First-principles data

| formula | space group | theory | result |
|---|---|---|---|
| ScRu5Al4 | P4/mmm | r2SCAN | principal EFG component V_zz at the Sc site -0.80 ×10²¹ V/m²; asymmetry parameter of the electric field gradient at Sc 0.00; size of the Sc NMR quadrupolar coupling C_Q 4.27 MHz; highest zero-field quadrupole resonance frequency of the Sc nuclei 0.914 MHz |
| RhNb₂Te₆ | #12 | r2SCAN+rVV10 | principal EFG component V_zz at the Rh site -3.96 ×10²¹ V/m²; asymmetry parameter of the electric field gradient at Rh 0.22; principal EFG component V_zz at the Nb site 5.93 ×10²¹ V/m²; asymmetry parameter of the electric field gradient at Nb 0.54; size of the Nb NMR quadrupolar coupling C_Q 45.9 MHz; highest zero-field quadrupole resonance frequency of the Nb nuclei 7.46 MHz |
| Rb₃AcAs₂O₈ | #164 | r2SCAN | principal EFG component V_zz at the Ac site -1.09 ×10²¹ V/m²; asymmetry parameter of the electric field gradient at Ac 0.00; principal EFG component V_zz at the As site -7.82 ×10²¹ V/m²; asymmetry parameter of the electric field gradient at As 0.00; size of the As NMR quadrupolar coupling C_Q 58.8 MHz; highest zero-field quadrupole resonance frequency of the As nuclei 29.4 MHz |
| In₉Rh₄Mg₁₁ | #65 | r2SCAN | principal EFG component V_zz at the Rh site 1.36 ×10²¹ V/m²; asymmetry parameter of the electric field gradient at Rh 0.14 |
| GaMnCr₂ | #44 | r2SCAN | principal EFG component V_zz at the Mn site -1.11 ×10²¹ V/m²; asymmetry parameter of the electric field gradient at Mn 0.57; size of the Mn NMR quadrupolar coupling C_Q 8.83 MHz; highest zero-field quadrupole resonance frequency of the Mn nuclei 2.51 MHz; principal EFG component V_zz at the Ga site -1.87 ×10²¹ V/m²; asymmetry parameter of the electric field gradient at Ga 0.62 |
| Mg₃TeO₆ | #146 | r2SCAN | principal EFG component V_zz at the Te site -0.36 ×10²¹ V/m²; asymmetry parameter of the electric field gradient at Te 0.00 |
| CuC₁₀O₂N₂H₈S₂ | #2 | r2SCAN+rVV10 | principal EFG component V_zz at the N site 5.52 ×10²¹ V/m²; asymmetry parameter of the electric field gradient at N 0.71; size of the N NMR quadrupolar coupling C_Q 2.73 MHz; highest zero-field quadrupole resonance frequency of the N nuclei 2.54 MHz; principal EFG component V_zz at the Cu site 7.05 ×10²¹ V/m²; asymmetry parameter of the electric field gradient at Cu 0.85 |
| Ir₂Ru₃Ca₂B₄ | #69 | r2SCAN | principal EFG component V_zz at the Ca site -2.99 ×10²¹ V/m²; asymmetry parameter of the electric field gradient at Ca 0.69; size of the Ca NMR quadrupolar coupling C_Q 2.95 MHz; highest zero-field quadrupole resonance frequency of the Ca nuclei 0.600 MHz; principal EFG component V_zz at the B site 1.04 ×10²¹ V/m²; asymmetry parameter of the electric field gradient at B 0.26 |
| InPt₇B₂ | #21 | r2SCAN | principal EFG component V_zz at the In site 1.59 ×10²¹ V/m²; asymmetry parameter of the electric field gradient at In 0.13; size of the In NMR quadrupolar coupling C_Q 29.6 MHz; highest zero-field quadrupole resonance frequency of the In nuclei 4.93 MHz; principal EFG component V_zz at the B site 0.43 ×10²¹ V/m²; asymmetry parameter of the electric field gradient at B 0.95 |
| Cs₂Ge₃Br₈ | #12 | r2SCAN+rVV10 | principal EFG component V_zz at the Cs site -8.66 ×10²¹ V/m²; asymmetry parameter of the electric field gradient at Cs 0.27; size of the Cs NMR quadrupolar coupling C_Q 0.718 MHz; highest zero-field quadrupole resonance frequency of the Cs nuclei 0.153 MHz |
| Ga₈ZnAg₂ | #12 | r2SCAN | principal EFG component V_zz at the Ag site 5.62 ×10²¹ V/m²; asymmetry parameter of the electric field gradient at Ag 0.65; principal EFG component V_zz at the Zn site -1.69 ×10²¹ V/m²; asymmetry parameter of the electric field gradient at Zn 0.52; size of the Zn NMR quadrupolar coupling C_Q 4.98 MHz; highest zero-field quadrupole resonance frequency of the Zn nuclei 1.42 MHz |
| ZnZr₂Si | #11 | r2SCAN | principal EFG component V_zz at the Zn site 2.88 ×10²¹ V/m²; asymmetry parameter of the electric field gradient at Zn 0.20; size of the Zn NMR quadrupolar coupling C_Q 8.49 MHz; highest zero-field quadrupole resonance frequency of the Zn nuclei 2.53 MHz; principal EFG component V_zz at the Si site -0.64 ×10²¹ V/m²; asymmetry parameter of the electric field gradient at Si 0.65 |
| Ga₁₆Ru₇Zr₆ | #225 | r2SCAN | principal EFG component V_zz at the Zr site 8.35 ×10²¹ V/m²; asymmetry parameter of the electric field gradient at Zr 0.00; size of the Zr NMR quadrupolar coupling C_Q 35.5 MHz; highest zero-field quadrupole resonance frequency of the Zr nuclei 10.7 MHz |
| RbGeBr₂Cl | #123 | r2SCAN+rVV10 | principal EFG component V_zz at the Cl site 13.6 ×10²¹ V/m²; asymmetry parameter of the electric field gradient at Cl 0.00; size of the Cl NMR quadrupolar coupling C_Q 26.8 MHz; highest zero-field quadrupole resonance frequency of the Cl nuclei 13.4 MHz |
| VCdCl₄ | #12 | r2SCAN+U+rVV10 | principal EFG component V_zz at the Cd site 2.83 ×10²¹ V/m²; asymmetry parameter of the electric field gradient at Cd 0.61; principal EFG component V_zz at the V site -0.42 ×10²¹ V/m²; asymmetry parameter of the electric field gradient at V 0.53; size of the V NMR quadrupolar coupling C_Q 0.526 MHz; highest zero-field quadrupole resonance frequency of the V nuclei 0.109 MHz |
| AgPtSrBa | #38 | r2SCAN | principal EFG component V_zz at the Ba site 2.66 ×10²¹ V/m²; asymmetry parameter of the electric field gradient at Ba 0.59; size of the Ba NMR quadrupolar coupling C_Q 15.2 MHz; highest zero-field quadrupole resonance frequency of the Ba nuclei 8.01 MHz; principal EFG component V_zz at the Sr site 3.23 ×10²¹ V/m²; asymmetry parameter of the electric field gradient at Sr 0.65 |
| quadruple perovskite Ti₄Cu₃SrO₁₂ | - | r2SCAN+U | principal EFG component V_zz at the Sr site 0.00 ×10²¹ V/m²; principal EFG component V_zz at the Cu site -12.1 ×10²¹ V/m²; asymmetry parameter of the electric field gradient at Cu 0.10; size of the Cu NMR quadrupolar coupling C_Q 64.6 MHz; highest zero-field quadrupole resonance frequency of the Cu nuclei 32.4 MHz; principal EFG component V_zz at the Ti site -0.25 ×10²¹ V/m² |
| ZnCu₃Rb₂F₁₂ | #166 | r2SCAN | principal EFG component V_zz at the Rb site -0.45 ×10²¹ V/m²; asymmetry parameter of the electric field gradient at Rb 0.26; size of the Rb NMR quadrupolar coupling C_Q 1.44 MHz; highest zero-field quadrupole resonance frequency of the Rb nuclei 0.730 MHz; principal EFG component V_zz at the Cu site -9.08 ×10²¹ V/m²; asymmetry parameter of the electric field gradient at Cu 0.07 |
| C₇H₁₃Cl₂Mo₂NO₆ | #2 | r2SCAN+rVV10 | principal EFG component V_zz at the N site 1.82 ×10²¹ V/m²; asymmetry parameter of the electric field gradient at N 0.32; size of the N NMR quadrupolar coupling C_Q 0.899 MHz; highest zero-field quadrupole resonance frequency of the N nuclei 0.746 MHz |
| AuAgSr₂ | #26 | r2SCAN | principal EFG component V_zz at the Ag site 5.81 ×10²¹ V/m²; asymmetry parameter of the electric field gradient at Ag 0.80 |
| Ga₂Bi₂Cs₂O₇ | #164 | r2SCAN | principal EFG component V_zz at the Cs site 4.46 ×10²¹ V/m²; asymmetry parameter of the electric field gradient at Cs 0.00; size of the Cs NMR quadrupolar coupling C_Q 0.370 MHz; highest zero-field quadrupole resonance frequency of the Cs nuclei 0.079 MHz; principal EFG component V_zz at the Bi site -50.5 ×10²¹ V/m²; asymmetry parameter of the electric field gradient at Bi 0.00 |
| BeIBr | Ima2 | r2SCAN+rVV10 | principal EFG component V_zz at the Be site 0.04 ×10²¹ V/m²; asymmetry parameter of the electric field gradient at Be 0.39; size of the Be NMR quadrupolar coupling C_Q 0.051 MHz; highest zero-field quadrupole resonance frequency of the Be nuclei 0.026 MHz; principal EFG component V_zz at the I site -34.9 ×10²¹ V/m²; asymmetry parameter of the electric field gradient at I 0.34 |
| IrAgS₂ | #11 | r2SCAN | principal EFG component V_zz at the Ag site -22.6 ×10²¹ V/m²; asymmetry parameter of the electric field gradient at Ag 0.02 |
| SrGa3CmO7 | Cmm2 | r2SCAN | principal EFG component V_zz at the Sr site -8.39 ×10²¹ V/m²; asymmetry parameter of the electric field gradient at Sr 0.42; size of the Sr NMR quadrupolar coupling C_Q 61.9 MHz; highest zero-field quadrupole resonance frequency of the Sr nuclei 10.2 MHz |
| NbMnGe | P-62m | r2SCAN | principal EFG component V_zz at the Nb site 2.82 ×10²¹ V/m²; asymmetry parameter of the electric field gradient at Nb 0.88; size of the Nb NMR quadrupolar coupling C_Q 21.8 MHz; highest zero-field quadrupole resonance frequency of the Nb nuclei 3.39 MHz; principal EFG component V_zz at the Mn site 1.21 ×10²¹ V/m²; asymmetry parameter of the electric field gradient at Mn 0.76 |
| Al₄Ga₃Ta₂ | #12 | r2SCAN | principal EFG component V_zz at the Ta site -16.8 ×10²¹ V/m²; asymmetry parameter of the electric field gradient at Ta 0.40; size of the Ta NMR quadrupolar coupling C_Q 1289 MHz; highest zero-field quadrupole resonance frequency of the Ta nuclei 272 MHz |
| VS2 | Fmm2 | r2SCAN+rVV10 | principal EFG component V_zz at the V site -5.94 ×10²¹ V/m²; asymmetry parameter of the electric field gradient at V 0.01; size of the V NMR quadrupolar coupling C_Q 7.47 MHz; highest zero-field quadrupole resonance frequency of the V nuclei 1.60 MHz; principal EFG component V_zz at the S site -5.22 ×10²¹ V/m²; asymmetry parameter of the electric field gradient at S 0.01 |
| TaU₃Tl₂O₁₂ | #2 | r2SCAN+U | principal EFG component V_zz at the Tl site -5.54 ×10²¹ V/m²; asymmetry parameter of the electric field gradient at Tl 0.82; principal EFG component V_zz at the Ta site -7.78 ×10²¹ V/m²; asymmetry parameter of the electric field gradient at Ta 0.66; size of the Ta NMR quadrupolar coupling C_Q 596 MHz; highest zero-field quadrupole resonance frequency of the Ta nuclei 122 MHz |
| Ru₆HfP₄ | #187 | r2SCAN | principal EFG component V_zz at the Hf site -7.66 ×10²¹ V/m²; asymmetry parameter of the electric field gradient at Hf 0.00; size of the Hf NMR quadrupolar coupling C_Q 624 MHz; highest zero-field quadrupole resonance frequency of the Hf nuclei 134 MHz |
| C13H19NO3 | P-1 | r2SCAN+rVV10 | principal EFG component V_zz at the N site -7.50 ×10²¹ V/m²; asymmetry parameter of the electric field gradient at N 0.17; size of the N NMR quadrupolar coupling C_Q 3.71 MHz; highest zero-field quadrupole resonance frequency of the N nuclei 2.94 MHz |
| PrKO₂ | #166 | r2SCAN | principal EFG component V_zz at the K site -2.35 ×10²¹ V/m²; asymmetry parameter of the electric field gradient at K 0.00; size of the K NMR quadrupolar coupling C_Q 3.43 MHz; highest zero-field quadrupole resonance frequency of the K nuclei 1.72 MHz; principal EFG component V_zz at the O site 0.67 ×10²¹ V/m²; asymmetry parameter of the electric field gradient at O 0.00 |
| PdGdSb | #186 | r2SCAN | principal EFG component V_zz at the Gd site 2.56 ×10²¹ V/m²; asymmetry parameter of the electric field gradient at Gd 0.00; size of the Gd NMR quadrupolar coupling C_Q 78.5 MHz; highest zero-field quadrupole resonance frequency of the Gd nuclei 39.2 MHz; principal EFG component V_zz at the Pd site 0.30 ×10²¹ V/m²; asymmetry parameter of the electric field gradient at Pd 0.25 |